Ca5ZnO6 [C2/m, no. 12], (131) surface / r2SCAN / surface formation energy 0.74 J/m2